## Cs3SI (space group P4/nmm)
HSE06 hybrid DFT results
computed min. direct gap: 2.80 eV

## hexagonal lanthanum platinum germanide (LaPt2Ge) (space group No. 194)
r2SCAN meta-GGA results
mass density: 11.94 g/cm³
energy relative to competing phases: 133 meV per atom
atomisation energy per atom: 5.75 eV/atom
N(EF): 0.45 per eV per atom

## tetragonal W-Mo compound W4Mo (space group No. 87), (100)-oriented surface
r2SCAN meta-GGA results
work function φ: 4.0 eV

## tetragonal barium aluminum germanide (BaAl3Ge) (space group No. 107)
r2SCAN meta-GGA results
mass density: 4.19 g/cm³
atomisation energy per atom: 3.66 eV/atom
N(EF): 0.421 per eV per atom

## rhombohedral sodium silver fluoride (NaAgF2) (space group No. 166)
G0W0 from HSE06 results
lowest direct QP gap from one-shot GW starting from HSE06: 5.71 eV
difference between the lowest direct and fundamental band gaps (E_dir − Eg) from G₀W₀ on top of HSE06: 0.47 eV

## tetragonal barium titanium nitride (BaTi3N4) (space group No. 129)
r2SCAN meta-GGA results
ΔEf: -1.6 eV/atom

## triclinic strontium niobium tungsten oxide (SrNbWO6) (space group No. 2)
r2SCAN meta-GGA results
computed energy gap: 0.0 eV

## monoclinic mercury manganese sulfide (HgMnS2) (space group No. 12)
r2SCAN meta-GGA results
volume per atom: 22 Å³/atom

## monoclinic TaSiN3 (space group No. 7)
r2SCAN meta-GGA results
ΔEf: -1.2 eV/atom

## tetragonal technetium oxide (TcO2) (space group No. 136)
HSE06 hybrid DFT results
computed energy gap: 1.0 eV

## monoclinic InMoO4(O2) (space group No. 15)
r2SCAN+rVV10 results
remark: the magnetic order is undecided
maximum on-site magnetic moment: 0.31 μB
spontaneous magnetization: 0.00 T
energy change from FM to the most stable non-FM ordering: 0.0 meV per magnetic atom

## NaHgBi (space group Pnma), start: HSE06
G0W0 from HSE06 with spin-orbit coupling results
G0W0 class margin: 0.57 eV

## trigonal cobalt chromium telluride (CoCr3Te6) (space group No. 162)
r2SCAN meta-GGA results
maximum on-site magnetic moment: 3.26 μB
spontaneous magnetization: 0.43 T
absolute DOS spin polarization at EF: 80 %
energy change from FM to the most stable non-FM ordering: 45 meV per magnetic atom

## triclinic MgZnNiPtS4 (space group No. 1)
r2SCAN+rVV10 results
maximum on-site magnetic moment: 1.38 μB
spontaneous magnetization: 0.00 T
energy change from FM to the most stable non-FM ordering: -25 meV per magnetic atom

## monoclinic cobalt aluminum selenide (CoAl2Se4) (space group No. 11)
r2SCAN+rVV10 results
mass density: 4.50 g/cm³
energy relative to competing phases: 14 meV per atom

## Hf2Sn4Nb2O13 (space group C2)
r2SCAN meta-GGA results
volume per atom: 14 Å³/atom